Computed values

Within HISS, Mg2AgGaSe4 (I-42m, No. 121) (sheared by +1.12% between the [100] and [001] axes) is found to have a calculated smallest valence-to-conduction band gap at the same k-point of 2.926 eV.

Within DFT-r2SCAN, SrAgIn2Ge (I4mm) (remark: without LO-TO splitting) is found to have an ω_max(Γ) of 198 cm^-1.